Calculated properties

| Formula | Symmetry | Functional | Remark | Result |
|---|---|---|---|---|
| Mg2FeSbO6 | P21/m | r2SCAN+U | - | mean Mg Bader volume 5.0 Å^3; mean Fe Bader volume 7.5 Å^3; mean Sb Bader volume 8.7 Å^3; mean O Bader volume 12.9 Å^3 |
| NaYTeS | R3m | r2SCAN+rVV10 | - | d_NN(Y–S) 2.78 Å; d_NN(Na–S) 2.98 Å; d_NN(Y–Te) 3.05 Å |
| BaMgCoF₇ (barium magnesium cobalt fluoride) | P2₁/c | r2SCAN+U | - | barium electric field gradient (V_zz) -6.17 ×10²¹ V/m²; electric field gradient asymmetry η at the barium nucleus 0.69; Ba quadrupolar coupling constant C_Q (absolute value) 35.2 MHz; highest-frequency Ba NQR line 18.9 MHz; magnesium electric field gradient (V_zz) -0.86 ×10²¹ V/m²; electric field gradient asymmetry η at the magnesium nucleus 0.18 |
| Ti₄IrC₂ (titanium iridium carbide) | Cmcm | r²SCAN | - | Bader partial charge averaged over Ti sites 1.54 e; Bader partial charge averaged over Ir sites -2.17 e; Bader partial charge averaged over C sites -1.99 e |
| Tb4PdGa12 | Im-3m | r²SCAN | - | CIELAB lightness L* 83; a* 0.00; CIELAB b* -2; chroma (C*_ab) 2 |
| TlAgBaF₆ (thallium silver barium fluoride) | P312 | r²SCAN | - | DOS effective mass m_d* of the conduction band 0.75 mₑ; effective density of states in the conduction band at 300 K 1.6e+19 per cm³; CB1–CB2 separation 3.57 eV; hole density-of-states effective mass 37 mₑ; effective DOS N_v (T = 300 K) 5.6e+21 per cm³; E(VB) − E(VB−1) 0.00 eV |
| Na2LiRhH6 | P-3m1 | r2SCAN shifted to the HSE06 gap | - | n_∞ 1.80; high-frequency dielectric constant ε_∞ 3.23; index of refraction at 589 nm 1.85; birefringence in the long-wavelength limit 0.056; Δn(589 nm) 0.064; Abbe number V_d 22 |
| Y₂TaNbSi₂ (yttrium tantalum niobium silicide) | P4̄m2 | r²SCAN | metallic, and in good metals electrons carry most of the heat | electronic thermal conductivity at 300 K from the Wiedemann–Franz law (PBEsol) 21 W/(m·K); K/μ 1.85; longitudinal sound velocity v_L 5.28 km/s; S-wave velocity V_S 2.96 km/s; mean sound speed 3.29 km/s; characteristic Debye temperature Θ 357 K; minimum lattice thermal conductivity 0.82 W/(m·K) |